formula & symmetry & theory & result \\
\hline
lanthanum nickel iridium silicide (La$_2$NiIr$_3$Si$_4$) & P$\bar{4}$m2, #115 & r2SCAN & orbital-resolved DOS at E$_F$ for La 5d (eV⁻¹ per La atom) 0.68; orbital-resolved DOS at E$_F$ for La 4f (eV⁻¹ per La atom) 0.091; orbital-resolved DOS at E$_F$ for Ni 3d (eV⁻¹ per Ni atom) 0.60; orbital-resolved DOS at E$_F$ for Ir 5d (eV⁻¹ per Ir atom) 0.52; orbital-resolved DOS at E$_F$ for Si 3p (eV⁻¹ per Si atom) 0.40 \\
Ti2Nb3Zn2 & C2/m & r2SCAN & orbital-resolved DOS at E$_F$ for Ti 3d (eV⁻¹ per Ti atom) 1.19; orbital-resolved DOS at E$_F$ for Nb 4d (eV⁻¹ per Nb atom) 0.89; orbital-resolved DOS at E$_F$ for Zn 3d (eV⁻¹ per Zn atom) 0.018 \\